ordered CsCd0.5Hg0.5Cl3 (Fm-3m); TPSS (remark: doubtful: the cell and its end members may not have kept one structure); ΔE_mix vs. Pm-3m CsCdCl3 and Pm-3m CsHgCl3: 3.577 meV per atom